{"formula": "[Zr(C₃H₇NO₂)(OH)₄(H₂O)] dissolved in water", "case": "distorted octahedral, singlet, ligand bound by 1 carboxyl O, protonated at amine N; ligand, in any protonation state: β-alaninate", "xc": "ωB97M-V/SMD//B3LYP-D4 with no outer waters", "HOMO energy [eV]": -10.136, "LUMO energy (may be a diffuse state) [eV]": 0.661, "continuum solvation energy [kJ/mol]": -284.4, "dipole moment [D]": 25.12}